Formula; Space group; Case; Method; Result
Bi3S3SbTe3; Pm; uniaxial strain ε = -0.8% along [010]; rVV10; lowest optical phonon at the zone centre (negative if imaginary) -30.83 cm⁻¹
GaLaSe2; P21; under 4 GPa; PET-OMAD-S (machine-learned potential); lowest optical phonon at the zone centre (negative if imaginary) 34.26 cm⁻¹
MgPd5; Cmmm; under 1.5 GPa; PET-OMat-S (machine-learned potential); lowest optical phonon at the zone centre (negative if imaginary) 115.4 cm⁻¹
BrF5; Cmc21; under 4.5 GPa; r2SCAN+D3(BJ); lowest optical phonon at the zone centre (negative if imaginary) -61.15 cm⁻¹
Na2SiSeO6; R3; on the lattice of Na2SiTeO6; r2SCAN+D3(BJ); "lowest optical phonon at the zone centre (negative if imaginary) 193.4 cm⁻¹; mean electronic relative permittivity 3.187; long-wavelength refractive index (mean over directions) 1.785; birefringence (extraordinary less ordinary index) -0.255"
SSe5Ti2Zr; P3m1; -; rVV10; lowest optical phonon at the zone centre (negative if imaginary) 23.42 cm⁻¹
Cu3S2TaTe2; Cmm2; uniaxial strain ε = +3% along [010]; DFT-PBEsol; "lowest optical phonon at the zone centre (negative if imaginary) 67.68 cm⁻¹; mean electronic relative permittivity 8.180; long-wavelength refractive index (mean over directions) 2.860"
As4Ba3Mg2; C2/m; under 1.5 GPa; DFT-PBEsol; lowest optical phonon at the zone centre (negative if imaginary) 58.51 cm⁻¹